Computed values

Q: What does rev-vdW-DF2 give for WMoSTe3 [P3m1] (+2% uniaxial strain along [11-20], other dimensions held)?
A: The m$_{e}$* is 0.57 m_0.